Computed values

r2SCAN gives neutral antisite Zr on the Ti sublattice (site 1 of 2) in Ti4ZrN2 [R-3m] (supercell size: 28 atoms, reference: pure elements) a formation energy of 0.35 eV.
HISS predicts that a (010) slab of Al2InP3 [Cc] (slab thickness = 11.9 Å) has a calculated band gap of 2.33 eV.
r2SCAN predicts that MgN6 [Fddd] (remark: doubtful: the result may have an error that comes from the set-up or the analysis) has a shear modulus (Hill average) of 7.98 GPa and a Young's modulus (Hill average) of 20.40 GPa.
HSE06 gives a Hf substitutional on Mo in Al5Mo [P6322] (1 in every 8 substituted) a density of states within about 0.4 eV of the Fermi level of 0.161 states/eV per atom.
r2SCAN gives a N substitutional on O (site 7 of 8) in SiO2 [P1] (1 in every 16 substituted) a calculated widest gap near the Fermi level of 3.780 eV and a calculated gap between filled and empty levels of 1.905 eV. Experiment gives undoped SiO2 (phase not stated) a band gap of 9.0 eV (indirect).
rVV10 gives neutral antisite Pt on the Se sublattice (next to 2 Sn and 1 Ti) in PtSn2TiSe8 [P2/m] (24 atoms/cell) a density of states within about 0.4 eV of the Fermi level of 0.325 states/eV per atom.
PBEsol predicts that MoW2Nb [F-43m] has a density of states within about 0.4 eV of the Fermi level of 0.480 states/eV per atom.
HISS predicts that a (110) thin film of AlZr3N (~10 Å thick, outermost Al replaced by Zn) has a density of states within about 0.2 eV of the Fermi level of 0.571 states/eV per atom.